Formula & Symmetry & Case & Method & Remark & Result \\
\hline
Sr₂NiTeO₆ & I4/m & - & r2SCAN & - & magnetization M 0.00 μB/atom \\
GeSi5C6 & P3m1 & -4.5% biaxial strain in the (0001) plane, other dimensions held & GFN1-xTB (tight binding) & - & lowest q = 0 optical phonon frequency ν_opt (minus sign if imaginary) 102.3 cm^-1 \\
TiSTe & - & freestanding sheet & PBE & - & lowest q = 0 optical phonon frequency ν_opt (minus sign if imaginary) 112.4 cm^-1 \\
ScGaN₂ & P3m1 & - & RPBE & - & conduction-band effective mass 0.27 m₀ \\
Li2WO4 & Fd-3m & - & SevenNet-l3i5 (machine-learned potential) & without LO-TO splitting & highest Γ-point phonon frequency 879 cm^-1 \\
YGaAlN₃ & Cm & +3% uniaxial strain along [100] & HSE06@PBE & - & theoretical minimum direct energy gap 3.749 eV \\
Fe & Fm-3m & - & RPBE & - & DOS near EF (about ±0.2 eV) 1.771 states/eV per atom; avg. Fermi velocity vF 3.485 10⁵ m/s; energy relative to bcc 247.4 meV per atom \\
Eu₂STe & P4/mmm & +1% uniaxial strain along [001] & PBE & - & magnetization M 3.49 μB/atom \\
Ga₈P₃As₅ & P2 & - & GFN1-xTB (tight binding) & - & atomic volume 23.4 Å3/atom \\
In₅P₃Sb₂ & I-4m2 & - & r2SCAN & - & θD from elastic constants 250.9 K \\
Na₃Bi & Fm-3m & - & PW91 & - & lowest q = 0 optical phonon frequency ν_opt (minus sign if imaginary) 79.45 cm^-1 \\
TiSiC2 & R3m & - & LDA & doubtful & conduction-band effective mass 0.74 m₀ \\